First-principles data

| formula | symmetry | method | V/N [Å^3/atom] |
|---|---|---|---|
| RbCs4F5 | C2/m | HSE06 | 26.9 |